Compound & Symmetry & Theory & Result \\
\hline
Fr3Cu3Sb2 & R-3m & N12 & c$_{33}$ 32.05 GPa; c$_{44}$ 7.65 GPa; isotropic Poisson ratio (VRH) 0.328; longitudinal sound velocity v$_{l}$ (polycrystalline) 1.908 km s⁻¹; shear sound speed (polycrystalline) 0.964 km s⁻¹; Debye temperature from elastic wave velocities 97.80 K \\
Pd$_{3}$Pt$_{3}$Ge$_{2}$Si & P-6 & HSE06 & c$_{33}$ 208.8 GPa; c$_{44}$ 90.62 GPa; isotropic Poisson ratio (VRH) 0.378 \\
Nb$_{2}$Ta$_{2}$CN & P3m1 & PBEsol & c$_{33}$ 458.5 GPa; c$_{44}$ 109.5 GPa; isotropic Poisson ratio (VRH) 0.291; longitudinal sound velocity v$_{l}$ (polycrystalline) 6.049 km s⁻¹; shear sound speed (polycrystalline) 3.285 km s⁻¹; Debye temperature from elastic wave velocities 458.1 K \\
ZrCu$_{2}$F$_{8}$ & I422 & PBEsol & c$_{33}$ 180.0 GPa; c$_{44}$ 35.37 GPa; max. atomic spin moment m$_{s}$ 0.720 Bohr magnetons; isotropic Poisson ratio (VRH) 0.274 \\
LaCa$_{2}$N$_{2}$ & R-3m & PBEsol & c$_{33}$ 70.25 GPa; c$_{44}$ 2.62 GPa; isotropic Poisson ratio (VRH) 0.342 \\
Cu$_{5}$NiRu$_{2}$ & P3m1 & r²SCAN & c$_{33}$ 326.4 GPa; c$_{44}$ 58.06 GPa; isotropic Poisson ratio (VRH) 0.343; longitudinal sound velocity v$_{l}$ (polycrystalline) 5.449 km s⁻¹; shear sound speed (polycrystalline) 2.662 km s⁻¹; Debye temperature from elastic wave velocities 388.0 K \\
Sn$_{4}$CdTe$_{5}$ & I4/mmm & PBEsol & c$_{33}$ 125.8 GPa; c$_{44}$ 13.65 GPa; isotropic Poisson ratio (VRH) 0.271; longitudinal sound velocity v$_{l}$ (polycrystalline) 3.509 km s⁻¹; shear sound speed (polycrystalline) 1.966 km s⁻¹; Debye temperature from elastic wave velocities 209.1 K \\
Hf3C & P6322 & r²SCAN & c$_{33}$ 274.4 GPa; c$_{44}$ 59.93 GPa; isotropic Poisson ratio (VRH) 0.297; longitudinal sound velocity v$_{l}$ (polycrystalline) 4.405 km s⁻¹; shear sound speed (polycrystalline) 2.365 km s⁻¹; Debye temperature from elastic wave velocities 299.7 K \\
SnSrRb$_{2}$Te$_{4}$ & I-42m & PBEsol & c$_{33}$ 42.89 GPa; c$_{44}$ 2.47 GPa; isotropic Poisson ratio (VRH) 0.361 \\
Pd$_{3}$C & P6$_{3}$22 & r²SCAN & c$_{33}$ 266.5 GPa; c$_{44}$ 69.87 GPa; isotropic Poisson ratio (VRH) 0.363; longitudinal sound velocity v$_{l}$ (polycrystalline) 5.090 km s⁻¹; shear sound speed (polycrystalline) 2.362 km s⁻¹; Debye temperature from elastic wave velocities 335.6 K \\
AgAuBaGe$_{2}$ & I-4m2 & PBEsol & c$_{33}$ 111.4 GPa; c$_{44}$ 43.39 GPa; isotropic Poisson ratio (VRH) 0.288; longitudinal sound velocity v$_{l}$ (polycrystalline) 3.679 km s⁻¹; shear sound speed (polycrystalline) 2.008 km s⁻¹; Debye temperature from elastic wave velocities 237.7 K \\
TaZr$_{4}$N$_{4}$ & I4/m & PBEsol & c$_{33}$ 490.2 GPa; c$_{44}$ 113.5 GPa; isotropic Poisson ratio (VRH) 0.258; longitudinal sound velocity v$_{l}$ (polycrystalline) 7.069 km s⁻¹; shear sound speed (polycrystalline) 4.039 km s⁻¹; Debye temperature from elastic wave velocities 573.0 K \\